Computed values

PBEsol gives MnFeHfSi$_{2}$ (space group I-4m2, No. 119) an electronic DOS in a window of about ±0.4 eV centered on the Fermi energy of 0.682 states/eV per atom, a DOS spin polarization near E$_{F}$ of -34.50 % and a largest single-site spin moment (m$_{max}$) of 1.901 μ_B. HSE06 gives Se substituting for O in Sn$_{2}$OF$_{5}$ (space group C2/m, No. 12) (1-in-4 replacement) a calculated largest energy gap near the Fermi level of 3.525 eV and a calculated energy gap between occupied and unoccupied states of 3.525 eV. HSE06 gives a neutral Sr-on-La antisite in SrLaPt2P2 (space group P-3m1) (24-atom cell) an electronic DOS in a window of about ±0.4 eV centered on the Fermi energy of 0.249 states/eV per atom. PET-OMat-S (machine-learned potential) predicts that Rh$_{5}$Al (space group Cmmm, No. 65) has a formation energy of -0.3 eV per atom. r2SCAN+SOC predicts that the (001) surface of Ta5Ru6Pt (space group Immm) (19.0 Å film) has an electronic DOS in a window of about ±0.2 eV centered on the Fermi energy of 0.560 states/eV per atom. PBEsol gives SrPb$_{2}$Te$_{2}$Se (space group C2/m, No. 12) a m$_{e}$* of 0.18 mₑ. PBEsol predicts that the Ba$_{2}$TlPCl$_{2}$(11-20) surface (space group P-6m2, No. 187) (6.6 Å thick layer) has a surface energy per unit area of 0.4 J m⁻². r2SCAN predicts that Ge substituting for In (8-fold site) in Sr$_{3}$Mg$_{2}$In$_{9}$ (space group C2/m, No. 12) (1-in-18 replacement) has a substitution energy of 0.5 eV.